DFT results

Compound, Space group, Method, Elastic stiffness constant C44 [GPa], Poisson's ratio from the Hill-averaged bulk and shear moduli, v_L (polycrystal) [km s⁻¹], Polycrystalline transverse sound velocity [km s⁻¹], Debye temperature Θ_D from the average sound velocity [K]
LiRhTe2, No. 164, PET-MAD-S 1.6 (machine-learned potential), 29.51, 0.268, 3.634, 2.046, 243.3
Sc2VZnN, No. 123, PET-OMat-S (machine-learned potential), 75.40, 0.236, 6.884, 4.044, 535.2